DFT results

crystal & space group & experiment & method & bulk modulus [GPa] \\
\hline
ScAl₁₈N₁₇ & P3m1 & - & r2SCAN & 187 \\
InSbTe₄ & C2/m & - & r2SCAN+rVV10 & 46 \\
sodium hydride (NaH) & F4̄3m & NaH (NaCl, Fm-3m): bulk modulus 19 GPa & r2SCAN & 18 \\
SbSe2 & C2/m & - & r2SCAN+rVV10 & 29 \\
Y₃MgN & Pm3̄m & - & r2SCAN & 75 \\
Sc₃ON₂ & Immm & - & r2SCAN & 206 \\
hafnium dinitride (HfN₂) & Pa3̄ & - & r2SCAN & 249 \\
TiTa₁₃C₇ & P3 & - & r2SCAN & 266 \\
FeHfTe & F4̄3m & - & r2SCAN+rVV10 & 160 \\
CaZn2OS2 & P3m1 & - & r2SCAN & 77 \\
A15 Mo₃Re & - & - & r2SCAN & 298 \\
CoSnTa₂O₈ & Immm & - & r2SCAN+U & 202 \\
FeCo₁₄Ge & P4/mmm & - & r2SCAN & 195 \\
ordered Zr₀.₅Ti₀.₅N & R3̄m & - & PBEsol & 277 \\
Cu5O2(AsO4)2 & P-1 & - & r2SCAN+U & 92 \\
Mn₄Fe₃ & P6/mmm & - & r2SCAN & 98 \\
Li₂CaSi & Fm3̄m & - & r2SCAN & 43 \\
HfTa₁₁C₆ & P3̄m1 & - & r2SCAN & 261 \\
ScRh₂In & P6₃/mmc & - & r2SCAN & 143 \\
Lu₂PdSi₃ & Pmma & - & r2SCAN & 114 \\
SrTc₂Ge₂ & Imma & - & r2SCAN & 92 \\
MgNiZn & Cmcm & - & r2SCAN & 97 \\
Hg₂CdS₃ & C2 & - & r2SCAN & 26 \\
bismuth pyrotitanate (Bi₂Ti₂O₇) & P2₁ & - & r2SCAN & 91 \\
Ta₄Nb₂C₅ & R3̄m & - & r2SCAN & 305 \\
BaO₃ & Aea2 & - & r2SCAN & 54 \\
SrPtAg₄ & P6̄m2 & - & PBEsol & 96 \\
BaSnTeO₆ & P312 & - & r2SCAN & 94 \\
LiCa2Ga2N2F & I4/mmm & - & r2SCAN & 77 \\
MgPtBi & F-43m & - & r2SCAN+rVV10 & 96 \\
KLiZn₂As₂ & P3̄m1 & - & r2SCAN+rVV10 & 43 \\
Be₄GeSiSe₄ & R3m & - & r2SCAN & 78 \\